Computed values

We ran r2SCAN+rVV10 on Y2RuTe2 [I-42d] and found that its ρ_calc is 6.88 g/cm³, its energy relative to competing phases is 162 meV per atom, its atomization energy per atom is 5.20 eV per atom and its DOS at the Fermi level is 0.10 per eV per atom.

When Mn4O7 [P-1] is calculated with r2SCAN+U, the ρ_calc is 4.95 g/cm³ and the energy relative to competing phases is 21 meV per atom.